First-principles data

AlAs8Ga7 in F-43m, Pb_Ga center, alloy with ordered site occupancy, 4a crystallographic site with 4 adjacent arsenic atoms, 2.46 Å away on average | r2SCAN with HSE06 band edges (remark: this method missed its lab check) | highest stable charge 1 e | lowest stable charge 0.00 e
h-BN in P63/mmc, C on N's site next to a vacancy of B, at the measured lattice, charge -1, spin 1/2, about C1 symmetry, nucleus: N with 3 B at 1.44 to 1.47 Å, 2.79 Å from the atom with the most spin | DD-PBE0 on HSE06 geometries (remark: a lower, rearranged state exists) | isotropic ¹⁴N hyperfine coupling a 0.69 MHz | axial ¹⁴N hyperfine coupling b (A∥ = a + 2b) 1.52 MHz | quadrupole coupling eQVzz/h of ¹⁴N -0.58 MHz | net spin on the atom (in its Voronoi cell) 0.027 electrons